Calculated properties

ωB97X gives cinnabar cadmium telluride (remark: doubtful) a theoretical direct band gap of 5.530 eV. In the lab, CdTe (F-43m) shows a band gap of 1.4 eV (298 K, direct).
HSE06 gives thallium(I) telluride [P-3m1, no. 164] (+3% (0001) biaxial strain) a theoretical direct band gap of 1.201 eV, a ΔE vs. the undeformed cell of 5.825 meV atom⁻¹ and a half-trace of the in-plane stress tensor (compression negative) of 0.767 GPa.
CAM-B3LYP predicts that In4PSb3 [I-42m] (on the lattice of In4AsSb3) has a theoretical direct band gap of 2.185 eV.
r2SCAN predicts that ordered Cs0.5Rb1.5PdH4 [P-4, no. 81] (under 4 GPa pressure) has a theoretical direct band gap of 3.283 eV.
HSE06 predicts that wurtzite cadmium oxide [P6_3mc, no. 186] (under uniaxial strain of +1% in the [11-20] direction) has a theoretical direct band gap of 1.113 eV. In the lab, unstrained CdO (rock salt, Fm-3m) shows a smallest direct gap of 2.3 eV.
DD-PBE0 gives LiTiIrSn [F-43m] (on the lattice of LiHfIrSn) a theoretical direct band gap of 1.691 eV.
DD-r2SCANH gives AlNaS2 [P-3m1, no. 164] a theoretical direct band gap of 4.931 eV.
PBEsol predicts that ordered In0.25Al0.75P [Amm2, no. 38] has a theoretical direct band gap of 1.377 eV.